Calculated properties

CuGaS2 (space group Cc); TPSSh; calculated band gap 1.75 eV [observed: CuGaS2 (chalcopyrite, I-42d): band gap = 2.5 eV]
ordered Hg0.5Zn0.5S (space group I-42d); r²SCAN+D3(BJ)-ATM; hole mass (harmonic mean over directions) 0.290 m_e
RhIrMo2 (space group Pmm2); AM05; volume 14.3 Å³ per atom
Al2RhZr (space group P4/mmm); SCAN; formation energy -0.73 eV per atom